First-principles data

Task: estimate the BLYP result for the point defect O(N) (site 2 of 5) in YSc7N8 in No. 123 (dopant: O, 6.25%).
Answer: calculated gap between filled and empty levels 0.000 eV

Q: What does r2SCAN give for the neutral point defect Sr(i) in Sr5Pd2Ag in No. 69 (32-atom simulation cell, with respect to the elemental phases)?
A: The formation energy is 2.5 eV.

Q: What does LDA give for the point defect Sn(Al) in AuCu3-type UAl3 (site fraction 1/24) (remark: not the ground state; doubtful)?
A: The net spin moment of the cell is 15.75 μB.

Task: estimate the PBEsol result for Si substituting for P in BaNi2P2O8 in R-3 (1 in 8) (remark: not the ground state; doubtful: the moment doesn't fit the electron count, so bands are partly filled on this k-mesh).
Answer: calculated widest gap near the Fermi level 0.952 eV and calculated gap between filled and empty levels 0.000 eV

Task: estimate the HSE06 result for the point defect Ru(Ag) in AgAlTe2 in No. 122 (dopant: Ru, 25%).
Answer: calculated gap between filled and empty levels 0.000 eV

Task: estimate the HSE06 result for Sr5Ta2Sb2O15 in No. 156.
Answer: calculated band gap 4.7 eV

Q: What does LDA give for the point defect Ga(Al) (5-fold site) in Ba2MgAl3Ge4 in No. 21 (site fraction 1/9)?
A: The density of states within about 0.4 eV of the Fermi level is 0.306 states/eV per atom.

Q: What does rVV10 give for the neutral point defect Ta(Mo) in TaMoS3Te in No. 44 (24-atom simulation cell) (remark: doubtful: the cells may differ in a second way, such as a distortion that only some of them made, so their differences needn't come from the stated change)?
A: The density of states within about 0.4 eV of the Fermi level is 0.422 states/eV per atom.

Task: estimate the TM result for a neutral Ge vacancy (site 1 of 7) in Sn3Si5CGe7 in Cm (48-atom cell, from the pure elements) (remark: doubtful: it includes the strain energy of another functional's geometry).
Answer: formation energy 1.0 eV

Task: estimate the HISS result for Zr2CrN3 (010) in No. 71 (6.7 Å slab) (remark: doubtful).
Answer: work function 2.9 eV

Q: What does HSE06 give for BaMg2P2O8 (10-11) in No. 147 (4.0 Å slab)?
A: The mean distance to the nearest neighbour is 1.704 Å, the distance between the film's outermost nuclei is 2.103 Å and the shortest distance between two atoms is 1.503 Å.

Task: estimate the PET-OMAD-S (machine-learned potential) result for Y2VIr3 in No. 166.
Answer: elastic constant C44 44.93 GPa, Poisson's ratio (Hill average) 0.319, longitudinal speed of sound in a polycrystal 4.594 km/s, transverse speed of sound in a polycrystal 2.370 km/s and elastic Debye temperature 305.3 K

Task: estimate the PBEsol+DMFT result for the point defect Be(Cu) (5-fold site) in mcbirneyite (Cu3V2O8) (site fraction 1/6).
Answer: largest lasting moment of a d shell in the paramagnet 0.907 μB and largest instantaneous moment of a d shell 0.975 μB

Q: What does r2SCAN+D3(BJ) give for the point defect As(Se) (site 4 of 4) in TaW3S4Se4 in No. 8 (site fraction 1/8)?
A: The density of states within about 0.4 eV of the Fermi level is 0.265 states/eV per atom.

Q: What does PBEsol give for the point defect Sb(Ta) (site 1 of 3) in 4H(a)-TaSe2 (site fraction 1/12)?
A: The density of states within about 0.4 eV of the Fermi level is 0.625 states/eV per atom.

Task: estimate the optB88-vdW result for the neutral point defect Mo(Hf) in HfMoSb in No. 139 (30-atom simulation cell).
Answer: density of states within about 0.4 eV of the Fermi level 0.450 states/eV per atom